Relaxed structures from a DFT study of Re on Si's site at the Lomer edge dislocation in Si (Fd-3m)

They can include metastable forms and reference structures, such as a clean host or a free molecule. Learned potentials proposed many of the starting structures, and made any amorphous part.

The defect in the dipole's cell (ReSi559, net moment 1 μB), relaxed in r2SCAN:
560
Lattice="19.118 -19.3038 -1.9265 19.1181 19.3038 1.9234 0 0 15.3992" pbc="T T T"
Si 19.126 -17.24 -0.002
Si 21.17 -15.867 -0.002
Si 17.295 -15.839 -0.002
Si 15.882 -11.678 -0.001
Si 19.617 -11.741 -0.002
Si 23.462 -11.736 -0.002
Si 12.117 -11.55 -0.001
Si 25.447 -10.374 -0.002
Si 10.187 -10.284 -0.001
Si 14.041 -10.288 -0.001
Si 17.774 -10.318 -0.002
Si 21.544 -10.349 -0.002
Si 8.274 -6.462 -0.001
Si 12.116 -6.463 -0.001
Si 15.825 -6.305 -0.001
Si 19.533 -6.192 -0.001
Si 23.398 -6.17 -0.002
Si 27.354 -6.042 -0.002
Si 31.28 -6.045 -0.002
Si 10.195 -5.229 -0.001
Si 6.491 -5.013 0
Si 13.9 -5.015 -0.001
Si 17.581 -4.813 -0.002
Si 21.4 -4.804 -0.001
Si 25.292 -4.745 -0.002
Si 33.335 -4.741 -0.002
Si 29.318 -4.584 -0.003
Si 9.004 -1.234 -0.001
Si 11.389 -1.235 0
Si 5.4 -0.758 0.001
Si 14.993 -0.758 0
Si 1.518 -0.701 0.002
Si 18.873 -0.702 0.004
Si 22.756 -0.655 0.008
Si 35.866 -0.657 0.002
Si 26.688 -0.591 -0.03
Si 31.899 -0.518 0.009
Si 18.817 -18.591 1.922
Si 17.552 -14.487 1.92
Si 21.377 -14.497 1.921
Si 19.512 -13.11 1.921
Si 23.385 -13.139 1.921
Si 15.801 -12.995 1.919
Si 10.193 -9.002 1.923
Si 14.045 -9.005 1.925
Si 17.778 -8.982 1.924
Si 21.547 -8.957 1.922
Si 25.449 -8.939 1.922
Si 29.317 -8.934 1.922
Si 8.263 -7.736 1.925
Si 12.125 -7.738 1.923
Si 15.89 -7.619 1.924
Si 19.625 -7.561 1.923
Si 23.469 -7.574 1.922
Si 27.378 -7.491 1.922
Si 10.195 -3.984 1.924
Si 6.583 -3.711 1.924
Si 13.808 -3.713 1.924
Si 17.395 -3.457 1.923
Si 21.226 -3.43 1.923
Si 25.158 -3.346 1.922
Si 33.457 -3.342 1.923
Si 29.339 -3.121 1.923
Si 8.507 -2.468 1.924
Si 11.884 -2.47 1.925
Si 4.981 -2.093 1.925
Si 15.41 -2.094 1.923
Si 19.208 -2.053 1.923
Si 23.074 -2.018 1.923
Si 35.557 -2.021 1.922
Si 27.074 -1.926 1.922
Si 31.56 -1.895 1.922
Re 26.378 1.134 1.921
Si 7.931 1.899 1.924
Si 12.476 1.9 1.924
Si 3.906 2.027 1.925
Si 16.515 2.027 1.924
Si 20.442 2.058 1.923
Si 24.223 2.063 1.924
Si 34.375 2.125 1.922
Si 30.711 2.557 1.923
Si 10.202 3.112 1.924
Si 6.027 3.344 1.924
Si 14.384 3.343 1.924
Si 18.378 3.437 1.924
Si 22.261 3.512 1.923
Si 26.539 3.566 1.923
Si 32.729 3.732 1.922
Si 28.909 4.028 1.923
Si 8.258 7.479 1.924
Si 12.14 7.479 1.924
Si 16.055 7.566 1.924
Si 19.901 7.564 1.924
Si 23.645 7.604 1.923
Si 27.38 7.746 1.923
Si 10.199 8.92 1.924
Si 14.069 8.928 1.924
Si 17.971 8.954 1.924
Si 21.752 8.972 1.923
Si 25.466 9.019 1.923
Si 23.682 13.004 1.923
Si 16.112 13.136 1.924
Si 19.98 13.107 1.924
Si 18.113 14.496 1.924
Si 21.926 14.494 1.924
Si 19.176 -17.248 3.846
Si 21.198 -15.867 3.846
Si 17.364 -15.843 3.846
Si 15.877 -11.682 3.845
Si 19.615 -11.742 3.846
Si 23.461 -11.736 3.846
Si 12.11 -11.555 3.848
Si 25.446 -10.375 3.847
Si 14.036 -10.293 3.848
Si 17.77 -10.321 3.847
Si 21.543 -10.35 3.847
Si 8.274 -6.462 3.85
Si 12.116 -6.463 3.848
Si 15.825 -6.305 3.85
Si 19.532 -6.192 3.848
Si 23.398 -6.17 3.847
Si 27.354 -6.043 3.847
Si 31.28 -6.045 3.847
Si 10.195 -5.229 3.849
Si 6.491 -5.013 3.849
Si 13.9 -5.015 3.848
Si 17.581 -4.813 3.848
Si 21.4 -4.804 3.847
Si 25.293 -4.745 3.847
Si 33.335 -4.741 3.847
Si 29.318 -4.584 3.847
Si 9.004 -1.234 3.848
Si 11.389 -1.234 3.848
Si 5.399 -0.758 3.849
Si 14.992 -0.757 3.846
Si 1.517 -0.701 3.847
Si 18.873 -0.701 3.843
Si 22.755 -0.656 3.838
Si 35.866 -0.659 3.843
Si 31.899 -0.519 3.836
Si 7.539 0.549 3.849
Si 12.855 0.549 3.849
Si 3.586 0.671 3.849
Si 16.808 0.67 3.848
Si 34.044 0.768 3.845
Si 28.022 1.305 3.773
Si 30.392 1.251 3.824
Si 10.2 4.572 3.849
Si 6.162 4.741 3.848
Si 14.24 4.739 3.848
Si 18.15 4.804 3.847
Si 25.717 4.905 3.752
Si 32.986 5.024 3.839
Si 29.282 5.263 3.835
Si 8.231 6.031 3.848
Si 12.169 6.03 3.848
Si 16.137 6.161 3.847
Si 20.012 6.196 3.846
Si 23.788 6.248 3.812
Si 31.214 6.476 3.843
Si 17.965 10.346 3.848
Si 21.739 10.314 3.845
Si 25.46 10.304 3.847
Si 14.067 10.363 3.849
Si 16.044 11.732 3.849
Si 19.89 11.736 3.847
Si 23.617 11.69 3.847
Si 12.137 11.811 3.849
Si 18.285 15.87 3.848
Si 22.111 15.851 3.848
Si 20.299 17.254 3.848
Si 10.192 -10.277 3.851
Si 26.686 -0.589 3.874
Si 20.696 0.708 3.851
Si 24.6 0.742 3.897
Si 21.983 4.828 3.864
Si 27.374 6.503 3.875
Si 30.958 2.472 5.747
Si 23.661 7.586 5.742
Si 18.837 -18.591 5.773
Si 17.563 -14.487 5.771
Si 21.382 -14.497 5.772
Si 19.518 -13.109 5.772
Si 23.387 -13.138 5.772
Si 15.808 -12.996 5.77
Si 10.195 -8.998 5.775
Si 14.043 -9.008 5.774
Si 17.776 -8.984 5.773
Si 21.547 -8.958 5.772
Si 25.448 -8.94 5.772
Si 29.316 -8.934 5.772
Si 8.262 -7.736 5.775
Si 12.127 -7.735 5.774
Si 15.888 -7.621 5.774
Si 19.624 -7.563 5.772
Si 23.468 -7.573 5.772
Si 27.377 -7.491 5.772
Si 10.196 -3.983 5.773
Si 6.582 -3.711 5.773
Si 13.809 -3.711 5.772
Si 17.397 -3.453 5.771
Si 21.226 -3.43 5.77
Si 25.163 -3.347 5.77
Si 33.453 -3.336 5.768
Si 29.331 -3.129 5.776
Si 8.506 -2.468 5.773
Si 11.885 -2.468 5.773
Si 4.981 -2.092 5.774
Si 15.41 -2.091 5.772
Si 19.21 -2.047 5.771
Si 23.07 -2.013 5.77
Si 35.558 -2.018 5.769
Si 27.083 -1.93 5.8
Si 31.555 -1.883 5.766
Si 7.934 1.899 5.773
Si 12.459 1.898 5.773
Si 3.925 2.024 5.773
Si 16.468 2.024 5.772
Si 20.331 2.054 5.773
Si 24.14 2.118 5.78
Si 34.491 2.1 5.767
Si 27.601 2.451 5.759
Si 10.197 3.11 5.773
Si 6.035 3.344 5.773
Si 14.358 3.342 5.773
Si 18.312 3.435 5.773
Si 22.142 3.455 5.777
Si 25.726 3.749 5.77
Si 32.886 3.717 5.76
Si 29.276 3.995 5.754
Si 8.258 7.479 5.773
Si 12.14 7.478 5.773
Si 16.055 7.565 5.772
Si 19.902 7.562 5.772
Si 27.373 7.776 5.79
Si 10.199 8.919 5.773
Si 14.07 8.927 5.772
Si 17.972 8.953 5.772
Si 21.763 8.959 5.757
Si 25.455 9.032 5.781
Si 23.681 13.003 5.772
Si 16.112 13.136 5.773
Si 19.979 13.107 5.771
Si 18.112 14.496 5.772
Si 21.926 14.493 5.772
Si 19.186 -17.248 7.698
Si 21.205 -15.866 7.698
Si 17.376 -15.842 7.698
Si 15.88 -11.684 7.699
Si 19.617 -11.741 7.698
Si 23.462 -11.736 7.697
Si 12.114 -11.561 7.699
Si 25.446 -10.375 7.697
Si 10.195 -10.279 7.699
Si 14.039 -10.294 7.698
Si 17.771 -10.321 7.699
Si 21.544 -10.349 7.697
Si 8.273 -6.46 7.699
Si 12.117 -6.46 7.698
Si 15.826 -6.305 7.697
Si 19.532 -6.192 7.696
Si 23.397 -6.17 7.697
Si 27.353 -6.044 7.698
Si 31.281 -6.046 7.698
Si 10.195 -5.227 7.698
Si 6.489 -5.012 7.698
Si 13.901 -5.012 7.698
Si 17.581 -4.811 7.696
Si 21.4 -4.804 7.696
Si 25.293 -4.746 7.7
Si 33.335 -4.738 7.694
Si 29.318 -4.586 7.702
Si 9.004 -1.236 7.698
Si 11.387 -1.236 7.699
Si 5.405 -0.759 7.699
Si 14.985 -0.76 7.697
Si 1.53 -0.705 7.699
Si 18.86 -0.706 7.698
Si 22.736 -0.662 7.696
Si 35.893 -0.666 7.696
Si 26.672 -0.542 7.699
Si 31.952 -0.541 7.696
Si 7.542 0.549 7.699
Si 12.849 0.549 7.698
Si 3.595 0.671 7.699
Si 16.795 0.671 7.698
Si 20.671 0.712 7.699
Si 24.541 0.773 7.699
Si 34.085 0.767 7.696
Si 28.127 1.245 7.695
Si 30.5 1.25 7.692
Si 10.197 4.571 7.698
Si 6.164 4.741 7.698
Si 14.229 4.739 7.698
Si 18.127 4.807 7.698
Si 21.942 4.819 7.697
Si 25.617 5.032 7.701
Si 32.998 5.018 7.689
Si 29.298 5.231 7.689
Si 8.23 6.032 7.698
Si 12.162 6.031 7.698
Si 16.123 6.164 7.698
Si 19.99 6.196 7.699
Si 23.693 6.315 7.696
Si 27.393 6.486 7.702
Si 31.218 6.47 7.694
Si 17.965 10.345 7.697
Si 21.742 10.308 7.685
Si 25.453 10.311 7.704
Si 14.067 10.362 7.698
Si 16.043 11.731 7.698
Si 19.892 11.732 7.691
Si 23.611 11.695 7.699
Si 12.137 11.811 7.699
Si 18.285 15.869 7.697
Si 22.11 15.852 7.696
Si 20.298 17.257 7.696
Si 18.837 -18.591 9.624
Si 17.563 -14.487 9.624
Si 21.383 -14.496 9.624
Si 19.518 -13.109 9.623
Si 23.387 -13.138 9.623
Si 15.808 -12.996 9.627
Si 10.195 -8.997 9.622
Si 14.044 -9.007 9.623
Si 17.777 -8.983 9.624
Si 21.546 -8.958 9.623
Si 25.447 -8.94 9.623
Si 29.316 -8.934 9.623
Si 8.262 -7.735 9.623
Si 12.127 -7.734 9.623
Si 15.889 -7.619 9.623
Si 19.625 -7.561 9.623
Si 23.468 -7.573 9.622
Si 27.377 -7.492 9.622
Si 10.195 -3.983 9.624
Si 6.583 -3.712 9.624
Si 13.808 -3.713 9.624
Si 17.394 -3.456 9.622
Si 21.223 -3.432 9.622
Si 25.168 -3.343 9.622
Si 33.46 -3.343 9.622
Si 29.32 -3.118 9.622
Si 8.506 -2.469 9.623
Si 11.885 -2.469 9.624
Si 4.982 -2.092 9.624
Si 15.408 -2.092 9.623
Si 19.205 -2.051 9.623
Si 23.066 -2.017 9.622
Si 35.565 -2.021 9.621
Si 27.069 -1.903 9.622
Si 31.565 -1.894 9.622
Si 7.936 1.899 9.624
Si 12.456 1.898 9.624
Si 3.929 2.024 9.624
Si 16.462 2.024 9.623
Si 20.321 2.057 9.623
Si 24.115 2.1 9.623
Si 34.508 2.101 9.621
Si 27.622 2.473 9.622
Si 30.993 2.481 9.622
Si 10.196 3.11 9.624
Si 6.038 3.344 9.624
Si 14.353 3.343 9.624
Si 18.304 3.438 9.623
Si 22.13 3.463 9.623
Si 25.709 3.726 9.622
Si 32.912 3.726 9.622
Si 29.304 3.996 9.622
Si 8.257 7.479 9.624
Si 12.137 7.479 9.624
Si 16.048 7.566 9.624
Si 19.89 7.565 9.624
Si 23.619 7.628 9.623
Si 27.383 7.762 9.623
Si 10.197 8.92 9.624
Si 14.066 8.928 9.624
Si 17.964 8.956 9.624
Si 21.733 8.989 9.623
Si 25.457 9.021 9.623
Si 23.676 13.009 9.622
Si 16.112 13.137 9.622
Si 19.983 13.1 9.622
Si 18.116 14.492 9.621
Si 21.922 14.498 9.622
Si 19.176 -17.247 11.55
Si 21.198 -15.867 11.549
Si 17.364 -15.843 11.55
Si 19.615 -11.742 11.549
Si 23.461 -11.736 11.548
Si 12.11 -11.555 11.549
Si 25.446 -10.375 11.548
Si 10.192 -10.276 11.546
Si 14.036 -10.292 11.548
Si 17.77 -10.32 11.549
Si 21.542 -10.349 11.548
Si 8.274 -6.461 11.549
Si 12.116 -6.462 11.549
Si 15.826 -6.304 11.548
Si 19.533 -6.191 11.548
Si 23.397 -6.169 11.547
Si 27.353 -6.043 11.546
Si 31.281 -6.045 11.546
Si 10.195 -5.229 11.549
Si 6.491 -5.012 11.549
Si 13.9 -5.013 11.55
Si 17.582 -4.811 11.548
Si 21.4 -4.803 11.548
Si 25.293 -4.745 11.544
Si 29.318 -4.586 11.542
Si 9.004 -1.236 11.549
Si 11.387 -1.236 11.549
Si 5.405 -0.759 11.55
Si 14.985 -0.759 11.549
Si 18.86 -0.706 11.548
Si 22.735 -0.662 11.549
Si 35.893 -0.666 11.547
Si 26.672 -0.542 11.545
Si 31.952 -0.542 11.547
Si 7.542 0.549 11.549
Si 12.849 0.549 11.549
Si 3.595 0.671 11.55
Si 16.795 0.671 11.548
Si 20.671 0.712 11.547
Si 24.541 0.772 11.547
Si 34.085 0.767 11.547
Si 28.127 1.245 11.549
Si 10.197 4.571 11.549
Si 6.164 4.741 11.549
Si 14.229 4.739 11.549
Si 18.127 4.807 11.549
Si 21.943 4.819 11.549
Si 25.617 5.032 11.544
Si 8.23 6.032 11.549
Si 12.163 6.031 11.549
Si 16.123 6.164 11.549
Si 19.99 6.196 11.548
Si 23.693 6.315 11.549
Si 27.393 6.486 11.543
Si 31.218 6.47 11.55
Si 25.453 10.312 11.542
Si 14.067 10.362 11.549
Si 16.042 11.735 11.55
Si 23.611 11.696 11.546
Si 12.138 11.81 11.549
Si 18.29 15.866 11.547
Si 22.113 15.851 11.549
Si 20.302 17.255 11.548
Si 15.877 -11.681 11.551
Si 33.334 -4.737 11.55
Si 1.53 -0.705 11.55
Si 30.5 1.25 11.552
Si 32.998 5.018 11.555
Si 29.299 5.231 11.555
Si 17.963 10.348 11.55
Si 21.741 10.309 11.56
Si 19.891 11.734 11.555
Si 27.083 -1.932 13.444
Si 18.817 -18.591 13.474
Si 17.552 -14.487 13.475
Si 21.376 -14.497 13.474
Si 19.511 -13.111 13.474
Si 23.384 -13.139 13.473
Si 15.801 -12.995 13.477
Si 10.193 -9.002 13.475
Si 14.045 -9.005 13.472
Si 17.778 -8.981 13.473
Si 21.547 -8.957 13.472
Si 25.448 -8.939 13.472
Si 29.316 -8.933 13.472
Si 8.263 -7.736 13.474
Si 12.125 -7.738 13.474
Si 15.89 -7.618 13.472
Si 19.626 -7.56 13.473
Si 23.469 -7.573 13.472
Si 27.378 -7.49 13.472
Si 10.196 -3.983 13.474
Si 6.583 -3.711 13.475
Si 13.809 -3.712 13.475
Si 17.397 -3.453 13.475
Si 21.225 -3.43 13.475
Si 25.162 -3.347 13.474
Si 33.452 -3.334 13.477
Si 29.33 -3.128 13.468
Si 8.507 -2.468 13.474
Si 11.885 -2.469 13.475
Si 4.981 -2.092 13.475
Si 15.41 -2.091 13.474
Si 19.209 -2.047 13.475
Si 23.07 -2.013 13.475
Si 35.557 -2.016 13.475
Si 31.555 -1.882 13.479
Si 7.934 1.899 13.474
Si 12.459 1.898 13.475
Si 3.925 2.025 13.475
Si 16.468 2.024 13.474
Si 20.331 2.054 13.473
Si 24.141 2.118 13.466
Si 34.491 2.1 13.475
Si 27.601 2.451 13.485
Si 30.958 2.472 13.497
Si 10.197 3.11 13.474
Si 6.036 3.344 13.474
Si 14.358 3.342 13.474
Si 18.312 3.435 13.474
Si 22.143 3.455 13.469
Si 25.726 3.749 13.475
Si 32.886 3.716 13.484
Si 29.276 3.995 13.49
Si 8.258 7.479 13.474
Si 12.14 7.478 13.475
Si 16.055 7.565 13.475
Si 19.902 7.562 13.474
Si 23.661 7.587 13.503
Si 27.373 7.776 13.455
Si 10.198 8.919 13.474
Si 14.07 8.927 13.475
Si 17.972 8.954 13.475
Si 21.763 8.96 13.488
Si 25.455 9.032 13.464
Si 23.681 13.004 13.474
Si 16.111 13.139 13.476
Si 19.979 13.109 13.476
Si 18.112 14.499 13.476
Si 21.926 14.495 13.475
Si 24.602 0.742 15.349
Si 7.539 0.549 15.399
Si 12.855 0.548 15.399
Si 3.587 0.671 15.4
Si 16.808 0.67 15.398
Si 20.697 0.708 15.394
Si 34.044 0.769 15.399
Si 30.392 1.251 15.42
Si 10.2 4.572 15.399
Si 6.162 4.741 15.399
Si 14.24 4.739 15.399
Si 18.15 4.804 15.4
Si 21.982 4.828 15.382
Si 32.986 5.024 15.404
Si 29.282 5.262 15.409
Si 8.231 6.031 15.399
Si 12.169 6.03 15.4
Si 16.137 6.162 15.401
Si 20.012 6.196 15.4
Si 23.788 6.248 15.433
Si 27.374 6.502 15.369
Si 31.214 6.476 15.4
Si 17.965 10.346 15.399
Si 21.739 10.314 15.4
Si 25.46 10.304 15.398
Si 14.067 10.363 15.399
Si 16.044 11.732 15.399
Si 19.89 11.736 15.399
Si 23.617 11.69 15.398
Si 12.137 11.812 15.398
Si 18.283 15.872 15.401
Si 22.111 15.852 15.4
Si 20.299 17.257 15.399
Si 28.022 1.304 15.47
Si 25.716 4.905 15.493
